Calculated properties

When YNiSi [I41md] is calculated with TM, the DOS within ~0.4 eV of EF is 0.715 states/eV per atom.

We ran PBEsol on AgZn2GaO4 [I-42m] and found that its DOS within ~0.4 eV of EF is 0.309 states/eV per atom.

When Sc3Cu2Al7 [C2/m] is calculated with HISS, the DOS within ~0.4 eV of EF is 0.308 states/eV per atom.

When the point defect Y_Ca in dicalcium cuprate (Ca2CuO3) [Immm] (with 10% yttrium) is calculated with PBEsol+U, the DOS within ~0.4 eV of EF is 0.172 states/eV per atom.

When LaAg2CdIn [P4/mmm] is calculated with r²SCAN, the DOS within ~0.4 eV of EF is 0.654 states/eV per atom.

When ZrPdCuIn [F-43m] is calculated with mTASK, the DOS within ~0.4 eV of EF is 0.374 states/eV per atom.

We ran r²SCAN on the point defect Pt_Co (site 3 of 6) in Co6AgCu7 [Amm2] (with 8.33% platinum) and found that its DOS within ~0.4 eV of EF is 0.606 states/eV per atom, its spin polarisation of the electronic states near the Fermi level is -50.77 %, its cell spin magnetic moment is 20.69 μB and its largest single-site spin moment (m_max) is 2.005 μB.

We ran PBEsol on the point defect Co_Pd^0 in Co2PdNi6 [C2/m] (36 atoms per supercell) and found that its DOS within ~0.4 eV of EF is 1.285 states/eV per atom, its spin polarisation of the electronic states near the Fermi level is -68.29 %, its cell spin magnetic moment is 31.93 μB and its largest single-site spin moment (m_max) is 1.805 μB.

We ran r²SCAN on the point defect Re_Si in Y5Si3 [P63/mcm] (sublattice concentration 1/12) and found that its DOS within ~0.4 eV of EF is 0.582 states/eV per atom.

We ran SG4 on Ta7Nb7V7C13P [R3] and found that its DOS within ~0.4 eV of EF is 0.485 states/eV per atom.

When Zn substituting for Cu (next to 8 Cu) in beta1-Cu3Al [Fm-3m] (1 in 24) is calculated with HSE06 (remark: doubtful: the k-mesh, or the interpolation on it, may be too coarse), the DOS within ~0.4 eV of EF is 0.230 states/eV per atom.

We ran HSE12 on the point defect Ge_In in NbMn4In [F-43m] (sublattice concentration 1/4) and found that its DOS within ~0.4 eV of EF is 0.272 states/eV per atom, its spin polarisation of the electronic states near the Fermi level is -27.91 %, its cell spin magnetic moment is 54.95 μB and its largest single-site spin moment (m_max) is 3.800 μB.

We ran HSE06 on Cd substituting for Pd (site 4 of 4) in Sc3Pd7 [P-1] (1 in 21) and found that its DOS within ~0.4 eV of EF is 0.242 states/eV per atom.

When Ta2WN3 [P3] is calculated with PBEsol, the DOS within ~0.4 eV of EF is 0.385 states/eV per atom.

When the point defect Hf_Ta in TaSnSe2 [P63/mmc] (sublattice concentration 1/8) is calculated with r2SCAN+rVV10, the DOS within ~0.4 eV of EF is 0.417 states/eV per atom.

We ran r2SCAN+SOC on the point defect Vac_Te^0 (site 1 of 2) in La6GeP2Te3 [P-1] (36 atoms per supercell) and found that its DOS within ~0.4 eV of EF is 0.456 states/eV per atom.

When Mg3Ga [R-3m] is calculated with r²SCAN, the DOS within ~0.4 eV of EF is 0.349 states/eV per atom.

When the point defect Vac_Se^0 (site 2 of 10) in Ta2Nb2MoSe10 [R3m] (45 atoms per supercell) is calculated with rVV10, the DOS within ~0.4 eV of EF is 0.578 states/eV per atom.

When a neutral Sn-on-In antisite (site 1 of 4) in Au5Ag3In6Sn2 [Pmm2] (32-atom cell) is calculated with r²SCAN, the DOS within ~0.4 eV of EF is 0.303 states/eV per atom.

We ran HSE06 on the point defect Va_V^0 in V6PdAl [Pm-3] (32 atoms per supercell) and found that its DOS within ~0.4 eV of EF is 0.832 states/eV per atom.

We ran HSE12s on Ta substituting for Y in ThSi2-type YSi2 [I41/amd] (1 in 10) and found that its DOS within ~0.4 eV of EF is 0.360 states/eV per atom.

We ran PBEsol on FeCoPt4Ni6 [Immm] and found that its DOS within ~0.4 eV of EF is 1.198 states/eV per atom, its spin polarisation of the electronic states near the Fermi level is -48.16 %, its largest single-site spin moment (m_max) is 2.971 μB and its enthalpy of mixing ΔH_mix from the Immm end members FePt5Ni6 and FeCo5Ni6 is -14.53 meV per atom.

We ran vdW-DF3-opt1 on the point defect Vac_Pd^0 (next to 8 Pd and 4 Sc) in MgScPd6 [P4/mmm] (32 atoms per supercell) and found that its DOS within ~0.4 eV of EF is 0.785 states/eV per atom.

We ran HSE06 on PtPd3 [I4/mmm] and found that its DOS within ~0.4 eV of EF is 1.255 states/eV per atom.

We ran r2SCAN+rVV10 on the point defect Fe_Ni in TaNi3 [Pm-3n] (sublattice concentration 1/24) and found that its DOS within ~0.4 eV of EF is 0.776 states/eV per atom, its spin polarisation of the electronic states near the Fermi level is -9.34 %, its cell spin magnetic moment is 3.999 μB and its largest single-site spin moment (m_max) is 2.708 μB.

We ran OFR2 on BaAuSn [P63/mmc] and found that its DOS within ~0.4 eV of EF is 0.810 states/eV per atom.

We ran OFR2 on Ru4Cu3Al7 [P4/mmm] and found that its DOS within ~0.4 eV of EF is 0.350 states/eV per atom.

When the point defect Mg_In^0 in Mg4Pd3In [P4/mmm] (32 atoms per supercell) is calculated with rMS-RPBEl, the DOS within ~0.4 eV of EF is 0.342 states/eV per atom.

When the point defect Ni_i^0 in Y8Ni [P-62m] (27 atoms per supercell) is calculated with HSE06, the DOS within ~0.4 eV of EF is 0.924 states/eV per atom.

We ran HSE12s on the point defect Vac_Te^0 in InGa2Te4 [I-4] (35 atoms per supercell) and found that its DOS within ~0.4 eV of EF is 0.206 states/eV per atom.

When the point defect Vac_Au^0 in SrAuZnSi2 [I-4m2] (25 atoms per supercell) is calculated with r²SCAN, the DOS within ~0.4 eV of EF is 0.245 states/eV per atom.

When Hf substituting for La (next to 2 S, 1 Sn and 3 Te) in La6Sn2Te3S [P-1] (1 in 18) is calculated with HSE06, the DOS within ~0.4 eV of EF is 0.322 states/eV per atom.